DFT results

Q: What does DFT (r2SCAN) give for Zn₅CrSn₅N₁₂ [Pc]?
A: The net moment is 0.00 μB/atom.

Task: estimate the r2SCAN+rVV10 result for MgPdO3 [P-31c].
Answer: net moment 0.00 μB/atom